Computed values

Formula	Symmetry	System	Method	Remark	Result
substrate-free ZrO<sub>2</sub> film 6 cation layers thick, cut parallel to the (001) plane of the tetragonal P42/nmc crystal	-	indexing cell: 3.6 × 3.6 × 5.2 Å, surface substitution: 3 O by 2 N, substitutions per face: 1 per 26 Å² cell	r2SCAN on r2SCAN+rVV10 geometries	not checked against measurements	E(parent bulk) − E(monoclinic P21/c bulk) 79.8 meV per cation
2H-MoS2	P63/mmc	Ir on Mo's site, in the growth that favours it most, with chemical potentials relative to the elements of -0.39 eV for Ir and -1.77 eV for Mo	r2SCAN+rVV10 with HSE06 band edges	the defect may not keep this charge in a larger cell; not checked against measurements	formation energy E<sub>f</sub> of the defect with charge +3 for a Fermi level at the top of the valence band 3.18 eV; formation energy E<sub>f</sub> of the defect with charge +2 for a Fermi level at the top of the valence band 2.79 eV
C	Fd-3m	As on C's site next to interstitial H, charge 0, C3v symmetry, local vibrational mode: the 2nd highest of 2, 2-fold degenerate	r²SCAN	-	fraction of the mode's kinetic energy localized on the defect's H atom 0.94
wurtzite-type AlN with lanthanum substituted on 4.17% of the cation sites	-	zero external stress, random alloy modelled by one Al<sub>46</sub>La<sub>2</sub>N<sub>48</sub> SQS	HSE06	this method missed its lab check	computed E<sub>gap</sub> (counting any defect levels) 4.8 eV